## monoclinic KO3Cl (space group P21/m), (010) surface, 11.2 Å film
r²SCAN results
electron affinity χ: 1.27 eV

## SnWS2TeSe (space group No. 156), neutral antisite Te on the Sn sublattice, 24-atom host supercell
vdW-DF-cx results
near-Fermi-level density of states (DOS, window half-width ≈ 0.4 eV): 0.194 states/eV per atom

## TaVO5 (space group No. 11)
GGA-PBEsol results
theoretical electronic band gap: 1.54 eV

## FeCoSi4 (space group No. 166), (11-20) facet, t_film = 5.7 Å
GGA-PBE results
remark: doubtful
surface energy: 1.59 J/m²

## Ni6AuCu2Sn3 (space group P-3m1), (10-10) surface, 7.3 Å film
r2SCAN+rVV10 results
near-Fermi-level density of states (DOS, window half-width ≈ 0.2 eV): 0.663 states/eV per atom

## PbBi (space group No. 123), (110) facet, t_film = 10.0 Å
GGA-PBE results
work function: 3.67 eV

## AuGaPAs (space group No. 160)
GGA-PBEsol results
near-Fermi-level density of states (DOS, window half-width ≈ 0.2 eV): 0.399 states/eV per atom
average Fermi velocity: 6.202 10⁵ m/s

## SnSi2Ge3 (space group No. 156), P replacing Ge (next to 1 Ge and 3 Sn), 1 out of 12
GGA-PBE results
substitution energy E_sub: 0.04 eV